First-principles data

| formula | symmetry | system | method | result | measured |
|---|---|---|---|---|---|
| tetragonal Cu2GaScS4 | I-4 | - | MACE-MPA-0 (machine-learned potential) | bulk modulus 68 GPa | - |
| trigonal GeC | P3m1 | at 5 GPa | PET-OMat-S (machine-learned potential) | volume 11.9 Å³ per atom | - |
| triclinic ordered Al0.5Ga0.5PTe2Se2 | P1 | - | HSE06 | lattice constant a 6.555 Å; lattice constant b 6.578 Å; lattice constant c 8.648 Å; density 4.417 g/cm³; mean distance to the nearest neighbour 2.336 Å; shortest distance from Se to its first shell of neighbours 2.214 Å | - |
| wadsleyite (Mg2SiO4) | - | at 5 GPa | HSE06 | theoretical band gap 6.83 eV | Mg2SiO4 (forsterite, Pnma) at ambient pressure: band gap = 8.7 eV (300 K, normal-incidence specular reflectance) |